crystal, space group, case, theory, remark, result
diamond cubic Si, Fd-3m, "Bi on Si's site next to a vacancy of Si, charge -1, spin 1, about C3v symmetry, nucleus: Si with 4 Si at 2.36 Å, 3.91 Å from the atom with the most spin, mean of 3 alike", PBEsol on HSE06 geometries, -, Voronoi spin population of the atom 0.021 electrons
corundum (Al2O3), -, "defect pair of Y incorporated on the Al sublattice and Ca incorporated on the Al sublattice, charge 0, spin 1/2, about C1 symmetry, nucleus: O with 2 Al at 1.84 to 1.91 Å, 1 Y at 2.10 Å and 1 Ca at 2.23 Å, 2.26 Å from the atom with the most spin", r2SCAN on HSE06 geometries, -, Voronoi spin population of the atom 0.270 electrons
3C-SiC, F-43m, "Mo on Si's site, 3C polytype, charge +1, spin 1/2, about D2d symmetry, nucleus: Si with 4 C at 1.88 to 1.89 Å, 4.36 Å from the atom with the most spin, mean of 4 alike", PBEsol on HSE06 geometries, -, Voronoi spin population of the atom 0.000 electrons
diamond (C), -, "substitutional Tc dopant, charge 0, spin 1/2, about D2d symmetry, nucleus: Tc with 12 C at 1.83 to 2.59 Å, part of the defect and with the most spin", DD-PBE0 on HSE06 geometries, -, Voronoi spin population of the atom 0.769 electrons
hexagonal La2O3, "P-3m1, No. 164", "defect pair of Hf incorporated on the La sublattice and Hf incorporated on the La sublattice, charge +1, spin 1/2, about C1 symmetry, nucleus: La with 7 O at 2.38 to 2.73 Å, 3.99 Å from the atom with the most spin", HSE, this charge is never the stable one, Voronoi spin population of the atom 0.006 electrons; d-orbital spin population in the atom's PAW sphere 0.003 electrons; f-orbital spin population in the atom's PAW sphere 0.001 electrons
o-HfO2, "Pca2_1, No. 29", "Ti incorporated on the Hf sublattice, charge +1, spin 1/2, about C1 symmetry, nucleus: Hf with 7 O at 2.02 to 2.22 Å, 3.16 Å from the atom with the most spin", r2SCAN on HSE06 geometries, "a lower, rearranged state exists; the electron may be partly the host's own", Voronoi spin population of the atom -0.005 electrons
cubic Y2O3, Ia-3, "N on O's site next to N on O's site, charge +2, spin 1, about C2 symmetry, nucleus: Y with 5 O at 2.17 to 2.28 Å and 1 N at 2.56 Å, 2.56 Å from the atom with the most spin, mean of 4 alike", PBEsol on HSE06 geometries, -, Voronoi spin population of the atom 0.032 electrons
GaP, -, "Tc incorporated on the Ga sublattice, charge -1, spin 1/2, about C3v symmetry, nucleus: P with 4 Ga at 2.35 to 2.36 Å, 5.88 Å from the atom with the most spin, mean of 3 alike", DD-PBE0 on HSE06 geometries, -, Voronoi spin population of the atom 0.009 electrons
rutile (TiO2), -, "Pt incorporated on the Ti sublattice, charge +1, spin 1/2, about C1 symmetry, nucleus: Pt with 6 O at 1.90 to 1.99 Å, part of the defect, 1.9 Å from the atom with the most spin", DD-PBE0 on HSE06 geometries, -, Voronoi spin population of the atom 0.315 electrons
ordered Hf0.5Zr0.5O2, "Pc, No. 7", "Co incorporated on the Hf sublattice, polar orthorhombic phase, Hf and Zr in alternate (001) planes, charge -1, spin 2, about C1 symmetry, nucleus: Zr with 7 O at 2.00 to 2.29 Å, 3.54 Å from the atom with the most spin", HSE, -, Voronoi spin population of the atom 0.005 electrons; s contribution to the site's PAW-sphere spin magnetisation 0.001 electrons; atomic p spin population ρ_p (PAW sphere) 0.001 electrons; d-orbital spin population in the atom's PAW sphere 0.003 electrons
ZnO, -, "Tc incorporated on the Zn sublattice, charge +2, spin 1/2, about Cs symmetry, nucleus: Tc with 5 O at 1.84 to 2.15 Å, part of the defect and with the most spin", DD-PBE0 on HSE06 geometries, the ground state is unsure, Voronoi spin population of the atom 0.812 electrons
Ge, -, "defect pair of a F interstitial defect and a lattice vacancy, at the measured lattice, charge 0, spin 1/2, about Cs symmetry, nucleus: Ge with 4 Ge at 2.45 Å, 4.0 Å from the atom with the most spin", HSE, sensitive to the k-mesh, Voronoi spin population of the atom 0.043 electrons; s contribution to the site's PAW-sphere spin magnetisation 0.006 electrons; atomic p spin population ρ_p (PAW sphere) 0.020 electrons; d-orbital spin population in the atom's PAW sphere 0.002 electrons
GaN, -, "defect pair of Mn incorporated on the Ga sublattice and Mg incorporated on the Ga sublattice, charge -1, spin 2, about Cs symmetry, nucleus: Mn with 4 N at 1.89 to 2.02 Å, part of the defect and with the most spin", r2SCAN on HSE06 geometries, -, Voronoi spin population of the atom 3.708 electrons
baddeleyite (ZrO2), -, "Au incorporated on the Zr sublattice, charge -2, spin 1/2, about C1 symmetry, nucleus: Zr with 7 O at 2.07 to 2.30 Å, 3.05 Å from the atom with the most spin", HSE, -, Voronoi spin population of the atom -0.001 electrons; s contribution to the site's PAW-sphere spin magnetisation -0.001 electrons; d-orbital spin population in the atom's PAW sphere -0.001 electrons
beta-Si3N4, -, "defect pair of a Si-on-N antisite defect and Al incorporated on the Si sublattice, charge +1, spin 1/2, on the N site with 3 Si at a mean 1.73 Å, about C1 symmetry, nucleus: Si with 3 N at 1.71 to 1.73 Å and 1 Si at 2.21 Å, 2.21 Å from the atom with the most spin", r2SCAN on HSE06 geometries, this charge is never the stable one, Voronoi spin population of the atom 0.028 electrons
HfSiO4, "I4_1/amd, No. 141", "defect pair of a Hf vacancy and a Si-on-Hf antisite defect, charge -1, spin 1/2, about C1 symmetry, nucleus: Hf with 8 O at 2.08 to 2.30 Å, 4.24 Å from the atom with the most spin", r2SCAN on HSE06 geometries, -, Voronoi spin population of the atom 0.000 electrons
AlN, -, "Ta incorporated on the Al sublattice, charge -1, spin 3/2, about Cs symmetry, nucleus: Ta with 5 N at 2.08 to 2.79 Å, part of the defect and with the most spin", DD-PBE0 on HSE06 geometries, sensitive to the k-mesh, Voronoi spin population of the atom 1.639 electrons
zinc-blende Si0.5Ge0.5, -, "Co incorporated on the Si sublattice, an ordered alloy, charge -1, spin 1, about Cs symmetry, nucleus: Ge with 3 Si at 2.39 to 2.41 Å and 1 Co at 2.41 Å, 2.41 Å from the atom with the most spin", r2SCAN on HSE06 geometries, -, Voronoi spin population of the atom -0.108 electrons
GaAs, -, "defect pair of Te incorporated on the As sublattice and an As-on-Ga antisite defect, charge 0, spin 1/2, about C3v symmetry, nucleus: Ga with 4 As at 2.44 to 2.45 Å, 7.13 Å from the atom with the most spin, mean of 3 alike", PBEsol on HSE06 geometries, -, Voronoi spin population of the atom 0.007 electrons
zircon-type ZrSiO4, -, "defect pair of La incorporated on the Zr sublattice and F incorporated on the O sublattice, charge +1, spin 1/2, about C1 symmetry, nucleus: Si with 4 O at 1.61 to 1.66 Å, 2.87 Å from the atom with the most spin", DD-PBE0 on HSE06 geometries, the defect's images may have set the spin's place, Voronoi spin population of the atom -0.004 electrons
tetragonal SrTiO3, I4/mcm, "Os on Ti's site, charge +3, spin 1/2, about C1 symmetry, nucleus: Ti with 6 O at 1.86 to 2.11 Å, 4.0 Å from the atom with the most spin, mean of 2 alike", DD-PBE0 on HSE06 geometries, some of the distortion may be the host's own, Voronoi spin population of the atom 0.001 electrons
rutile SnO2, "P4_2/mnm, No. 136", "Ni incorporated on the Sn sublattice, charge -2, spin 1, about D2h symmetry, nucleus: Ni with 6 O at 2.08 to 2.09 Å, part of the defect and with the most spin", HSE, -, Voronoi spin population of the atom 1.766 electrons; s contribution to the site's PAW-sphere spin magnetisation 0.003 electrons; atomic p spin population ρ_p (PAW sphere) 0.001 electrons; d-orbital spin population in the atom's PAW sphere 1.749 electrons